| Compound | Symmetry | System | Functional | Remark | Result |
|---|---|---|---|---|---|
| ScB7N8 | Cm | +1% uniaxial strain along [010] | DFT-LDA | doubtful | hole effective mass (harmonic mean over directions) 1.725 m_e |
| HfZr3O8 | C2/c | - | GGA-PBE | doubtful | hole effective mass (harmonic mean over directions) 1.737 m_e |
| beta-Sn3N4 | - | - | mBJ | doubtful | hole effective mass (harmonic mean over directions) 2.979 m_e |
| Ca6N2PAs | P4/mmm | - | GLLB-SC | - | hole effective mass (harmonic mean over directions) 0.330 m_e |
| SnPbO3 | Amm2 | -3.6% biaxial strain in the (001) plane | AM05 | - | hole effective mass (harmonic mean over directions) 0.787 m_e; ΔE vs. the undeformed cell 31.20 meV per atom; mean in-plane stress σ∥ (positive = tensile) -10.29 GPa |
| TiSi2C3 | P63mc | - | GGA-PBEsol | - | hole effective mass (harmonic mean over directions) 0.782 m_e; Hill-averaged shear modulus GH 85.25 GPa; E_VRH 223.8 GPa; elastic constant C11 384.6 GPa; elastic constant C12 115.8 GPa |
| CdZn3S4 | P3m1 | +1% biaxial strain in the (0001) plane | GGA-PBEsol | - | hole effective mass (harmonic mean over directions) 0.458 m_e; ΔE vs. the undeformed cell 1.512 meV per atom; mean in-plane stress σ∥ (positive = tensile) 1.303 GPa |
| HfZrSe4 | - | sheet, +3% uniaxial strain along a shortest lattice vector, other dimensions held | GGA-PBEsol | - | hole effective mass (harmonic mean over directions) 0.161 m_e; ΔE vs. the undeformed cell 7.364 meV per atom; uniaxial stress (tension positive) 1.984 N/m |
| Al3As2Sb | P3m1 | - | r²SCAN | - | hole effective mass (harmonic mean over directions) 0.247 m_e |
| Ga4AlP5 | Imm2 | -2.4% biaxial strain in the (001) plane | GGA-PBE | - | hole effective mass (harmonic mean over directions) 0.236 m_e; ΔE vs. the undeformed cell 10.72 meV per atom; mean in-plane stress σ∥ (positive = tensile) -3.439 GPa |
| In2GaAlP4 | R3m | - | GGA-PBEsol | - | hole effective mass (harmonic mean over directions) 0.200 m_e |
| InGa3Al2N6 | Pm | +1% uniaxial strain along [010] | r²SCAN | doubtful | hole effective mass (harmonic mean over directions) 0.578 m_e |